r2SCAN+rVV10 predicts that Pt$_{2}$Os$_{2}$H (P$\bar{3}$m1) has a density of 20.19 g/cm³, an energy above competing phases of 67 meV/atom, a cohesive energy of 6.29 eV/atom and a states at Fermi level of 0.70 per eV per atom.